Calculated properties

Formula  Symmetry  Functional  Remark  Volume [Å³/atom]
CdCoCu₄O₆  Pmm2, No. 25  r2SCAN meta-GGA  not the ground state; doubtful  11